## TiIn3 intermetallic in I4/mmm, No. 139, neutral In-on-Ti antisite (In_Ti), calculated in a cell of 36 atoms
r²SCAN results
mean outward displacement of first-shell atoms from the defect site: 0.066 angstrom
maximum host-atom displacement: 0.096 angstrom

## Ga6PAs5(1 0 0) slab in C2, No. 5, d_slab = 17.9 Å
HSE12 results
conduction band minimum below the vacuum level: 3.77 eV

## C15 TiCo2 in Fd-3m, No. 227
LAK results
electronic density of states near the Fermi level (within about 0.4 eV): 1.300 states/eV per atom

## In8SeS7 in Pm, No. 6, Cl on the S site (Cl_S) (site 4 of 7), site fraction 1/14
r2SCAN+D3(BJ)-ATM results
ΔE_sub: 0.42 eV

## gamma-InSe in R3m, Zn substituting for Se (site 2 of 2), 1 in 14
DD-PBE0 results
net spin magnetization integrated over the cell: 0.000 μ_B
maximum spin magnetic moment on a single atom: 0.000 μ_B

## Hf6RuGa2 intermetallic in P-62m, No. 189, neutral Hf vacancy (V_Hf) (14-fold site), calculated in a cell of 27 atoms
r²SCAN results
electronic density of states near the Fermi level (within about 0.4 eV): 0.869 states/eV per atom

## niobium boride (NbB2) in P-3m1, No. 164, Si on the Nb site (Si_Nb), site fraction 1/18
SG4 results
electronic density of states near the Fermi level (within about 0.4 eV): 0.335 states/eV per atom

## RhPCl2 in P3m1, No. 156
PET-OMat-S+D3(BJ) (machine-learned potential) results
Hill shear modulus: 12.14 GPa
isotropic Young's modulus in the Voigt–Reuss–Hill (VRH) scheme: 32.37 GPa
c11: 100.5 GPa
c12: 42.76 GPa
c13: 9.42 GPa
c33: 30.52 GPa

## Mo2SSeTe2, sheet
N12 results
remark: doubtful
E_vac − E_VBM: 4.89 eV

## gadolinium titanium oxide (Gd2Ti2O7) in Fd-3m, No. 227, F on the O site (F_O) (next to 4 Gd), site fraction 1/28
r²SCAN results
net spin magnetization integrated over the cell: 57 μ_B
maximum spin magnetic moment on a single atom: 6.900 μ_B

## SnZnSSe, sheet
HSE06 results
remark: doubtful
E_vac − E_VBM: 6.18 eV

## RuIr7 in Fm-3m, neutral Ru-on-Ir antisite (next to 12 Ir), 32-atom cell
r²SCAN results
mean outward displacement of first-shell atoms from the defect site: -0.010 angstrom
maximum host-atom displacement: 0.010 angstrom

## NiIn3 intermetallic in P42/mnm, No. 136
PBEsol results
bulk elastic modulus: 73 GPa

## YScN2 in P-3m1
HSE06 results
theoretical largest eigenvalue gap in the neighborhood of the Fermi level: 0.885 eV
theoretical HOMO-LUMO energy gap ΔE_HL: 0.885 eV

## niobium vanadium sulfide (NbV3S8) in Imm2, No. 44
rVV10 results
theoretical band gap E_g: 0.00 eV

## potassium sodium gold arsenide (KNa2Au3As2) in R-3m, No. 166
r²SCAN results
c44: 17.97 GPa
ν_VRH: 0.315
longitudinal wave velocity of the polycrystalline aggregate: 2.751 km/s
shear sound speed (polycrystalline): 1.431 km/s
elastic Debye temperature θ_D: 164.8 K

## CsCl2 in I4/mmm, neutral Cl vacancy (6-fold site), 30-atom cell
r2SCAN+D4 results
net spin magnetization integrated over the cell: 1 μ_B
maximum spin magnetic moment on a single atom: 0.545 μ_B

## ZrCoPt2, (100) film, about 8 Å thick ({110} on the underlying tetragonal axes), with Ni for the outermost Co
HSE06 results
theoretical band gap E_g: 0.00 eV

## ZnNbF6 in P312, neutral Ar interstitial, 24-atom cell
BEEF-vdW results
electronic density of states near the Fermi level (within about 0.4 eV): 0.632 states/eV per atom

## InSbSTe2 in Pm, No. 6, sheet, N = 2 layers
r2SCAN+D3(BJ)-ATM+SOC results
remark: doubtful
conduction band minimum below the vacuum level: 5.32 eV

## Ir8Rh intermetallic in I4/mmm, No. 139, (1 0 0) face, d_slab = 16.2 Å
MS-B86bl results
electron work function: 4.82 eV

## hafnium titanium nitride (HfTiN2) in P63/mmc, No. 194, neutral Hf-on-Ti antisite (Hf_Ti), 32 atoms per supercell, pure elements as reference
HSE06 results
remark: doubtful: it includes the strain energy of another functional's geometry
defect formation energy: -0.06 eV

## PtZnIn intermetallic in F-43m, No. 216, (1 1 0) face, d_slab = 10.9 Å
r²SCAN results
remark: doubtful: the k-mesh, or the interpolation on it, may be too coarse
electronic density of states near the Fermi level (within about 0.2 eV): 0.432 states/eV per atom

## Ti2PdPt intermetallic in C2/m, No. 12
mBEEF results
remark: doubtful: it includes the strain energy of another functional's geometry
formation energy: -0.87 eV/atom

## CoPd2 intermetallic in I4/mmm, No. 139, (0 0 1) face, d_slab = 22.2 Å
HSE06 results
magnetization M: 0.94 μ_B/atom

## Pd2CuIn in P3m1, (11-20) surface, 7.3 Å film
HISS results
remark: doubtful: it includes the strain energy of another functional's geometry
E_surf: 0.83 J/m^2

## Zr5Te4 in I4/m, V substituting for Zr (12-fold site), 1 in 15
MS1 results
remark: doubtful: it includes the strain energy of another functional's geometry
ΔE_sub: 0.96 eV

## indium hafnium oxide (In2HfO5), (001) film, around 11 Å in thickness, indices relative to the ordered structure's axes
N12-SX results
theoretical band gap E_g: 3.71 eV

## bismuth antimonide (Bi5Sb7) in Cm, No. 8, neutral Sb vacancy (V_Sb) (site 1 of 5), calculated in a cell of 36 atoms
LDA results
theoretical HOMO-LUMO energy gap ΔE_HL: 0.000 eV

## potassium aluminum selenide (KAlSe2) in C2/c, No. 15
PBEsol results
average nearest-neighbor distance around Al (CN = 4): 2.403 angstrom

## 1T-TiSe2 in P-3m1, No. 164, O on the Se site (O_Se), site fraction 1/18
vdW-DF-cx results
electronic density of states near the Fermi level (within about 0.4 eV): 0.310 states/eV per atom

## Sn3Si4C3 in P1, No. 1
AM05 results
electronic density of states near the Fermi level (within about 0.4 eV): 0.204 states/eV per atom